First-principles data

* precursor complex in the gas-phase ligand metathesis of MoOCl3 with AlH3 giving MoH(O)Cl2 and AlH2Cl, in the doublet electronic state: ωB97X-D3(BJ) Mo-Cl internuclear distance for the bond broken in going from reactants to products 2.24 angstrom, Mo–Cl Mayer BO (bond cleaved in the reaction) 1.13, Al-H internuclear distance for the bond broken in going from reactants to products 1.75 angstrom, Al–H Mayer BO (bond cleaved in the reaction) 0.43, Mo–H separation for the bond created by the reaction 1.87 angstrom, Mo-H Mayer bond order (bond formed by the reaction) 0.49
* β-N4Si3 (#176), H–O defect pair (H_{i}–O_{i}), overall spin moment 1 μB when the defect charge is -2, 0 μB when it is -3, metastable arrangement when it is -3: HISS (remark: one charge is never the lowest (negative U); the pair isn't bound at some charges; such values missed their lab check) energy released on relaxing charge state -2 from the equilibrium geometry of charge state -3 to its own 2.15 eV, S_HR in charge state -2, from the geometry of charge state -3 42, effective vibrational energy ħΩ of the charge -2 state along the -2/-3 configuration coordinate 48 meV, energy released on relaxing charge state -3 from the equilibrium geometry of charge state -2 to its own 1.60 eV, S_HR in charge state -3, from the geometry of charge state -2 28, effective vibrational energy ħΩ of the charge -3 state along the -2/-3 configuration coordinate 52 meV
* scission of CH3CNHCH2* into CH3CNCH2* and H* on the (100) face of the δ phase of Ni2Si terminated by Ni (axes b < a < c): optB88-vdW//rev-vdW-DF2 (remark: not checked against measurements) surface reaction energy ΔE, each adsorbate in its own cell 0.34 eV
* cubic O3Sc2, B substituting for Sc, Wyckoff position 24d, coordinated by 6 O at an average distance of 2.12 Å: r²SCAN with HSE06 band edges (remark: the carriers may be the host's own; a charge may not be stable; the host's gap may be too narrow; the carriers probably lie mostly on the host's atoms) (3+/4+) level relative to the valence band maximum 0.53 eV, (3+/4+) level's depth below the conduction band minimum 5.16 eV